Crystal  Case  Functional  Remark  avg. Zn polar shift ∥ a [Å]  Mean Zn polar displacement along the b axis [Å]  Average c-axis polar displacement of zinc atoms [Å]  Ionic polarisation using formal charges [μC/cm²]
rs-ZnO (16-f.u. supercell, 1 Zn replaced with Be)  relaxed to zero stress, R3m symmetry, referred to the pseudocubic cell with a ≤ b ≤ c  r²SCAN+rVV10  not checked against measurements; includes local shifts around the defects  0.035  0.035  0.035  17.2